Calculated properties

WNi6Zn (P4/mmm), +2% biaxial strain in the (001) plane, other dimensions held
functional: r2SCAN meta-GGA
lowest zone-centre optic mode frequency (negative when imaginary): 128.6 cm-1

TiNiGa (#189), under biaxial strain of +1% in the (10-10) plane, other dimensions fixed
functional: DFT-LDA
density of electronic states g(E) within roughly 0.2 eV on either side of the Fermi level: 0.669 states/eV per atom

RbCd2BO3Br2 (R32)
functional: DFT (PBEsol)
stiffness matrix element C13: 16.31 GPa
stiffness matrix element C33: 21.81 GPa
stiffness matrix element C44: 3.91 GPa
Poisson's ratio (Voigt–Reuss–Hill average): 0.353
polycrystalline longitudinal elastic wave velocity vl: 3.083 km s⁻¹
polycrystalline transverse sound velocity: 1.470 km s⁻¹

IrSiTe (#14)
functional: DFT (PBEsol)
cell volume per atom: 19.1 Å³ per atom

NiAs-type AlAs (P63/mmc), +2.4% biaxial strain in the (0001) plane, other dimensions held
functional: r2SCAN meta-GGA
lowest zone-centre optic mode frequency (negative when imaginary): 131.0 cm-1

MoTa2NbC4 (#123)
functional: HSEsol
calculated energy band gap: 0.00 eV

Ba4N2HI (#166)
functional: DSH
calculated direct gap Eg,dir: 2.809 eV

Cd5S2SeTe2 (R3m)
functional: PET-OMat-S (machine-learned potential)
G_Hill: 14.84 GPa
Young's modulus (Voigt–Reuss–Hill average): 39.81 GPa
stiffness matrix element C11: 61.77 GPa
stiffness matrix element C12: 33.22 GPa
stiffness matrix element C13: 29.01 GPa
stiffness matrix element C33: 71.62 GPa

Mg3Sc4Al (#123)
functional: r2SCAN meta-GGA
lattice constant a: 3.524 Å
c-axis lattice parameter: 14.28 Å
theoretical density: 2.619 g/cm³
mean nearest-neighbour (NN) spacing: 3.050 Å

YGe3 (#63), ε_biax = +0.8% in the (010) plane
functional: MACE-MPA-0 (machine-learned potential)
cell volume per atom: 21.3 Å³ per atom

Ba2Ag (#139)
functional: MACE-MPA-0 (machine-learned potential)
lowest zone-centre optic mode frequency (negative when imaginary): 45.28 cm-1

MoCr7 (I4/mmm)
functional: HSE06 hybrid DFT
density of electronic states g(E) within roughly 0.2 eV on either side of the Fermi level: 0.348 states/eV per atom